DFT results

When SrCaGa₂N₂ (P4mm) is calculated with r2SCAN (remark: metallic, and in good metals electrons carry most of the heat), the B/G is 1.74, the longitudinal wave speed cL is 5.22 km/s, the transverse wave speed cT is 2.98 km/s, the mean acoustic wave velocity is 3.31 km/s, the ΘD is 381 K and the lower limit of lattice thermal conductivity is 0.93 W/(m·K).
When La₂ScPt₇P₃ (I4̄m2) is calculated with r2SCAN, the average interband ε₂ between 800 and 2500 nm is 22.